DFT results

C substituting for Si close to the interface of SiO2 with the polar 4H-SiC surfaces, z = 5.8 Å on the 4H-SiC side of interface 1 (Si-face (0001) 4H-SiC against SiO2), bonded to 4 C atoms by HISS (remark: one site in one model; shallow levels aren't counted) -> stable charge with the Fermi level at the VBM of 4H-SiC 1 e, stable charge with the Fermi level at the CBM of 4H-SiC 0.00 e